- monoclinic HfO2 (space group P21/c), F on O's site next to S on O's site, in its lowest form at each charge: HSE06 (remark: not checked against measurements) lowest principal value of the defect elastic dipole, q = +1, Fermi energy at the valence-band maximum (expansion positive) -1.2 eV, P2 (principal elastic dipole components ordered P1 ≤ P2 ≤ P3, positive = expansive), q = +1, EF = E_VBM 9.4 eV, P_max(q = +1, EF = E_VBM), largest eigenvalue of the elastic dipole tensor (positive = expansion) 20.2 eV